DFT results

Task: estimate the rev-vdW-DF2 result for HCOOH* → COOH* + H* on Mo(321) already carrying 3.6 × 10¹⁴ N(CH3)2/cm² (1.11 nm² surface supercell).
Answer: d(C–H) at the transition state for the bond being cleaved 1.40 Å, ν‡ (magnitude of the imaginary frequency, fixed slab) 425 1/cm, Bader charge on the adsorbate in the transition state (net) -0.96 e and ZPE correction to E_a,fwd -0.12 eV

Q: What does rev-vdW-DF2 give for cyclo[CH2CH2CHCHCH](ad) → HCp(ad) + H(ad) on NiAl(100) (Al-terminated) (remark: the barrier may be too low, as DFT didn't follow the whole path)?
A: The d(C–H) at the transition state for the bond being cleaved is 1.93 Å, the ν‡ (magnitude of the imaginary frequency, fixed slab) is 349 1/cm, the Bader charge on the adsorbate in the transition state (net) is -2.11 e and the ZPE correction to E_a,fwd is -0.14 eV.